{"formula": "KCl2", "sg": "C2/m", "case": "(010) surface, 6.5 Å film", "xc": "TPSS", "remark": "doubtful: it includes the strain energy of another functional's geometry", "surface energy [J/m2]": 0.26}
{"formula": "In3Ga2AlSb6", "sg": "Pmm2", "case": "Sn substituting for Sb (site 5 of 6), 1 in 12", "xc": "r²SCAN", "lattice constant a [Å]": 4.488, "lattice constant b [Å]": 4.440, "lattice constant c [Å]": 19.30, "mean distance from the doped site to its 4 nearest neighbours [Å]": 2.743, "change in volume per atom [%]": 0.045}
{"formula": "Zn2Hg3Se2Te3", "sg": "Cm", "xc": "MACE-MPA-0 (machine-learned potential)", "transverse speed of sound in a polycrystal [km/s]": 1.519, "elastic Debye temperature [K]": 160.6}
{"formula": "K₂AgVS₄", "sg": "C2/c", "case": "neutral antisite vanadium on the Ag sublattice, 32-atom cell, from the pure elements", "xc": "LDA", "remark": "doubtful: it includes the strain energy of another functional's geometry", "formation energy [eV]": -1.27}
{"formula": "PuRh2", "sg": "Fd-3m", "case": "neutral Pu vacancy, 24-atom cell, Pu-rich", "xc": "PBEsol", "formation energy [eV]": 3.36}
{"formula": "NaAlP₂Se₆", "case": "point defect Va_Al (q = 0) in a sheet, 40-atom cell", "xc": "HSE06", "ionization energy [eV]": 6.24}
{"formula": "(010)-oriented FeSeO surface", "sg": "P2₁/c", "case": "5.2 Å film", "xc": "r²SCAN", "remark": "doubtful", "electron affinity [eV]": 5.28}
{"formula": "RbTlI2", "sg": "R3m", "xc": "PBEsol", "formation energy [eV/atom]": -1.17}
{"formula": "(110)-oriented MgWRh₂ surface", "sg": "P4/mmm", "case": "4.0 Å film", "xc": "r2SCAN+SOC", "density of states within about 0.2 eV of the Fermi level [states/eV per atom]": 0.792}
{"formula": "(001)-oriented Hf₂CrN₃ surface", "sg": "Immm", "case": "13.8 Å film", "xc": "HSE06", "computed band gap [eV]": 0.00}
{"formula": "Nb₁₄ZnSn", "sg": "P4/mmm", "case": "point defect Va_Nb (q = 0) (site 1 of 5), 32-atom cell, from the pure elements", "xc": "r²SCAN", "formation energy [eV]": 1.98}
{"formula": "TiTa5", "sg": "P21/m", "case": "(010) surface, 9.2 Å film", "xc": "HSE06", "remark": "doubtful: it includes the strain energy of another functional's geometry", "surface energy [J/m2]": 2.47}
{"formula": "AuAlS₂", "sg": "P4₂/m", "case": "point defect Va_S (q = 0), 32-atom cell", "xc": "PBE0", "computed widest gap near the Fermi level [eV]": 4.375, "computed gap between filled and empty levels [eV]": 4.375}
{"formula": "Sr₇In₃O₂", "sg": "P2/m", "case": "point defect Zn_In (next to 2 In and 10 Sr), 1 in 6", "xc": "HSE06", "density of states within about 0.4 eV of the Fermi level [states/eV per atom]": 0.392}
{"formula": "(100)-oriented KHSe₃ surface", "sg": "P1̄", "case": "6.3 Å film", "xc": "BEEF-vdW", "remark": "doubtful: it includes the strain energy of another functional's geometry", "surface energy [J/m2]": 0.18}
{"formula": "(112̄0)-oriented YPdAs surface", "sg": "P6₃mc", "case": "4.3 Å film", "xc": "TASK", "ionization energy [eV]": 4.14}